We ran DFT-HSE06 on an extra oxygen atom in an interstitial position near the SiO2/SiC(11-20) boundary (4H polytype) (z = 0.8 Å into a-SiO2 (z = 0 at interface 1), nearest bonded atoms 2 Si at q = 0 and 2 Si at q = -2) (remark: one site in one model; shallow levels aren't counted; includes a wider rearrangement of the stack; the defect moves or rebonds away from this site; its depth differs with its charge) and found that its thermodynamically stable charge state with EF at the 4H-SiC valence band maximum is 0.00 e and its stable charge state for EF at the 4H-SiC conduction band minimum is -2 e.